HSE06 on r²SCAN geometries gives an O atom (bonded to 1 Ga and 3 Zn; 2.75 Å from the defect) at an O vacancy holding one H (charge -1; as H on metal; the missing O was bonded to 1 Ga and 3 Zn; nearest metals Ga at 1.7 Å, Zn at 1.8 Å, Zn at 2.3 Å, Zn at 2.6 Å and Zn at 3.1 Å) in amorphous Ga-Zn oxide (Ga:Zn = 1:5) (remark: such values missed their lab check; a learned potential made the glass; it may ionize in a larger cell; metals trap two of the electrons, and in HSE06 such forms are almost never as stable as charge +1) an oxygen-17 quadrupolar coupling C_Q of 3.30 MHz. rev-vdW-DF2//r²SCAN+rVV10 gives the reaction O-H* + ZrI4 → O-ZrI3* + HI (first ligand exchange) on hydroxylated monoclinic HfO2(-111), with 2.3 terminal OH and 2.3 bridging OH per nm² (1.31 nm² cell) (remark: r2SCAN+rVV10 missed its lab check on barriers; other bonds change too) a ΔE‡ from the start of the reaction path of 1.04 eV, an energy of the transition state with respect to the infinitely separated reactants of -1.45 eV, a reverse energy barrier starting from an intermediate of 1.26 eV and a maximum rise in energy from any state to a later one on the full reaction and desorption profile of 1.21 eV. HSE06 predicts that O vacancy near the amorphous Y2O3/amorphous SiO2 interface (at a depth of 1.3 Å in amorphous SiO2 from interface 1, with 2 Si and 1 Y nearest neighbors) (remark: one site in one model; a metastable level; includes a wider rearrangement of the stack; not converged with the cell's size; this method missed its lab check) has an Et − Ev (+2/+1), a-Y2O3 of 2.82 eV, a (+2/+1) charge transition level below the CBM of amorphous Y2O3 of 2.33 eV, an Et − Ev (+2/+1), a-SiO2 of 4.24 eV, a (+2/+1) charge transition level below the CBM of amorphous SiO2 of 3.23 eV, an Et − Ev (+1/0), a-Y2O3 of 1.79 eV and a (+1/0) charge transition level below the CBM of amorphous Y2O3 of 3.36 eV. r²SCAN ΔSCF on r²SCAN+rVV10 geometries gives a surface Ga atom (bonded to 3 N, and to W of the adsorbate; level with the adsorbate-free surface's top heavy atom) beside intact adsorbed W(CO)6 on bare GaN(10-10) surface (coverage 1.01 × 10¹⁴ cm⁻²) (remark: its lab check passed, but had no case like this; at best metastable, as a reacted form is lower) a Ga 2p3/2 relative binding energy (substrate line set to zero) of 0.96 eV, a Ga 2p3/2 core-level shift excluding final-state screening, relative to the same line of the substrate of 1.18 eV and a final-state relaxation term in BE(Ga 2p3/2) − BE(substrate Ga 2p3/2) of -0.22 eV. r²SCAN+rVV10//rev-vdW-DF2 gives the reaction Ni(CH2CHCH2)(Cp)* → Ni(CH2CCH2)(Cp)* + H* on Ni-terminated δ-Ni2Si(100) (axes b < a < c) precovered with 5.7 CH3 per nm² (in-plane cell area 1.05 nm²) (remark: the same calculation in rev-vdW-DF2 missed its lab check on clean surfaces' barriers; the layer rearranges into a higher form than its reference, and a lower one may exist) an intrinsic activation energy of the surface step, from the adsorbed reactant of 0.83 eV. RPBE on rescaled rev-vdW-DF2 geometries predicts that Rh_Ti in C49-TiSi2(021) (Si termination, site depth 1.0 Å) (setting with a < c < b) (remark: the same calculation in rev-vdW-DF2 missed its lab check on pure metals; the real surface would probably be partly covered by its own adatoms) has a substitution energy of Rh for Ti relative to bulk Rh and bulk Ti of 0.24 eV and an E_seg (vs. equivalent site 4.5 Å deep, negative when this site is preferred) of -1.34 eV. r2SCAN predicts that an In atom (bonded to 6 O; 3.57 Å from the defect) at an O vacancy holding one H (charge +1; as H on metal; the missing O was bonded to 1 In and 2 Ga; nearest metals Ga at 1.9 Å, Ga at 2.2 Å, In at 2.8 Å, In at 3.4 Å and In at 3.5 Å) in amorphous indium gallium zinc oxide with an atomic ratio of In:Ga:Zn = 3:1:1 (remark: such values missed their lab check, which had only other elements; a learned potential made the glass) has a ¹¹⁵In quadrupolar coupling constant C_Q of 183 MHz and an asymmetry parameter η of the electric field gradient tensor of 0.50. r²SCAN+rVV10//rev-vdW-DF2 gives the CHCHCHC* → CHCHCC* + H* step on a η2-CuAl(001) slab with Al/Cu termination, Miller indices referred to axes b < c < a (remark: the same calculation in rev-vdW-DF2 missed its lab check) an intrinsic activation energy of the surface step, from the adsorbed reactant of 1.72 eV. r2SCAN gives a V_O–F pair near the monoclinic HfO2(001)/amorphous SiO2 heterointerface (within monoclinic HfO2, 0.8 Å away from interface no. 2) (remark: one site in one model; not checked against measurements) a binding energy Eb referenced to an isolated F atom, positive for a bound state, with the defect charge unchanged at +1 of 7.39 eV and a binding energy Eb referenced to an isolated F atom, positive for a bound state, with the defect charge unchanged at 0 of 6.54 eV. PBEsol on r²SCAN geometries predicts that Ta_i diffusion in vanadium aluminum carbide (P6_3/mmc) (remark: not checked against measurements) has a migration barrier within the (001) plane of 1.66 eV, an upper bound on the migration barrier for three-dimensional diffusion of 5.26 eV and a highest saddle-point energy along the Ta diffusion path relative to bulk Ta of 5.91 eV. r2SCAN gives an O atom (bonded to 1 In and 3 Zn; 2.75 Å from the defect) at an O vacancy (charge +2; the missing O was bonded to 1 Ga and 2 Zn; nearest metals Zn at 2.1 Å, Zn at 2.3 Å, Ga at 2.9 Å, Zn at 3.1 Å and Zn at 3.2 Å) in amorphous indium gallium zinc oxide with an atomic ratio of In:Ga:Zn = 1:1:4 (remark: such values missed their lab check; a learned potential made the glass) an oxygen-17 quadrupolar coupling C_Q of -0.99 MHz and an asymmetry parameter η of the electric field gradient tensor of 0.58. ωB97X-D3(BJ) predicts that the gas-phase abstraction Ru(chd)(CO)3 + Br → Ru(cyclo[CH2CHCHCHCHCH])(CO)3 + HBr (chd: 1,3-cyclohexadiene) has a charge on Ru in the first product from Hirshfeld population analysis of 0.27 e, a r_Br–H (new bond in product 2) of 1.42 Å, a Mayer bond order (MBO) of the newly formed Br–H bond in the second product of 0.99 and a Hirshfeld partial charge q(Br) in the second product of -0.10 e. rev-vdW-DF2 predicts that N2O adsorbed on bare Al(111) (coverage 0.91 per nm², intact) (remark: at best metastable, as a reacted form is lower in r2SCAN+rVV10) has a shortest O_ads–Al_surf bond distance of 1.92 Å. LC-ωPBE-D3(BJ)/SMD//B3LYP-D4 gives the reaction HF + SiF3(SiH2OH) → SiF4 + SiH3(OH) in aqueous solution (1 mol dm⁻³ in pure water, undissociated forms, no explicit solvent) (remark: checked against only a few measurements; the continuum hydrates HF too weakly) a change in Gibbs energy on reaction at 25 °C of -125.7 kJ mol⁻¹. detailed balance with unit sticking on optB88-vdW//rev-vdW-DF2 gives Al(N(CH3)2)(C2H5)2/Al-terminated D0₂₃-ZrAl3(110) (remark: the same calculation in rev-vdW-DF2 missed its lab check on binding energies; some starts fell apart, so it may be short-lived) a log10(kd/s⁻¹) for desorption at 200 °C of -2.3, a log10(kd/s⁻¹) for desorption at 300 °C of 1.5 and a log10(kd/s⁻¹) for desorption at 400 °C of 4.2. r2SCAN predicts that a Zr_Si-Zr_Si pair in α-quartz silica (P3_221) (N↑ − N↓ equivalent to 0 μB at q = 0 and 1 μB at q = -1, higher-lying local minimum at q = -1) (remark: the same atoms are lower as another defect; the pair isn't bound at some charges; this method missed its lab check) has an E(0/−) - E_VBM of 6.58 eV and an E_CBM - E(0/−) of 0.03 eV. PBEsol on HSE06 geometries predicts that S on N's site next to Zr on Al's site in wurtzite AlN (P63mc) (charge -1, spin 1/2, about C1 symmetry, nucleus: Al with 3 N at 1.85 to 1.87 Å and 1 S at 2.18 Å, 3.77 Å from the atom with the most spin) (remark: the ground state is unsure; the isotropic part lacks core polarization) has a ²⁷Al Fermi contact coupling A_iso of 19.6 MHz and an axial part b of the aluminum-27 hyperfine interaction (A∥ = A_iso + 2b) of 1.93 MHz. r2SCAN gives a free-standing (110) nanofilm (thickness 1.06 nm) of OsAl (Pm-3m) (at 300 K, for charge transport in the [1-10] direction in a slab of 5 atomic planes) (remark: not checked against measurements) a width-normalized ballistic conductance at ΔEF = -0.2 eV of 13.5 G₀/nm, a width-normalized ballistic conductance at ΔEF = -0.1 eV of 13.8 G₀/nm, a width-normalized ballistic conductance at ΔEF = +0.1 eV of 11.8 G₀/nm and a width-normalized ballistic conductance at ΔEF = +0.2 eV of 11.3 G₀/nm. r2SCAN predicts that an O atom (bonded to 4 Zn; 3.13 Å from the defect) at an O vacancy (charge 0; the missing O was bonded to 1 In and 3 Zn; nearest metals In at 2.1 Å, Zn at 2.2 Å, Zn at 2.5 Å, Zn at 2.7 Å and Zn at 3.1 Å) in a-InZnO (In:Zn = 1:5) (remark: not checked against measurements; a learned potential made the glass; it may ionize in a larger cell; with the core hole its sign may differ) has an initial-state ΔBE(O 1s) vs. the O mean in the defect-free film of 0.57 eV and an initial-state ΔBE(O 1s) vs. the same atom without the defect of 0.22 eV. LC-ωPBE-D3(BJ)/SMD//B3LYP-D4 gives the aqueous cleavage of the In-O bond of In(OH)2(H2O)-OZn(OH)(H2O)2 (a cluster model of an oxide of In, Ga, Zn or Sn, such as IGZO or ITO) by H2O2 (keeping its O-O bond) (microsolvated by 3 extra waters, 1 mol/L etchant, metal binds the entering ligand first) (remark: this method missed its lab check; includes the metal's uptake of water; the metal may hold too few waters; forms with a further bridge, which can be much lower, were left out) a complexation free energy at 25 °C (reactant complex minus separated reactants) of -7.3 kJ mol⁻¹, a relative Gibbs energy of TS1 (In-O formation, 25 °C, separated reactants taken as zero) of 3.7 kJ mol⁻¹, a Gibbs free energy at 25 °C of intermediate Int1 (after the metal binds a new ligand other than water, before bond cleavage) referenced to the infinitely separated reactants of 0.7 kJ mol⁻¹, a Gibbs free energy of the second intermediate (bond intact, new non-water ligand on the metal) relative to the separated reactants at 25 °C of -7.2 kJ mol⁻¹, a Gibbs free energy change from the isolated reactants to transition state 3 (indium–oxygen bond scission) at 25 °C of 29.7 kJ mol⁻¹ and a Gibbs free energy of the product complex relative to the separated reactants at 25 °C of 6.2 kJ mol⁻¹. rev-vdW-DF2 predicts that the band of the antisymmetric C-H stretch of CH3 bonded to N (the 2nd highest in wavenumber of 3 such; one mode per cell) at the reacting site after the step SiMe3(NMe2) → SiMe3* + NMe2* on clean β-Si3N4(0001) surface (in-plane cell area of 1.5 nm²) (remark: the product may have lower forms) has an average length of the stretching bonds of 1.101 Å. TASK gives N replacing one Si atom near the interface of the Si3N4/Si(001) stack after H addition (at a depth of 4.3 Å in the Si from interface 1) (remark: one site in one model; one charge is only metastable; the passivant doesn't stay bonded at the defect; the same calculation in HSE06 missed its lab check) a (+2/0) charge transition level above the Si VBM of -0.17 eV and a (+1/0) charge transition level above the Si VBM of -0.52 eV. ωB97M-V/C-PCM//B3LYP-D4 with no outer waters and a literature proton hydration energy gives the aqueous half-reaction [WO2Cl2(H2O)2] + e⁻ ⇌ [WOCl2(OH)2(H2O)]⁻ (remark: the same calculation in ωB97M-V/SMD missed its lab check) an E°_red (vs. SHE) of 0.26 V. DD-PBE0 on r²SCAN geometries predicts that interstitial Al in amorphous GeS2 (charge q = +1, EF − E_VBM = Eg/2, mean of the per-cell minimum-energy sites) (remark: not checked against measurements; a learned potential made the glass; the guest binds to a flaw of the glass in some cells) has a solution energy relative to a free aluminum atom of -5.73 eV.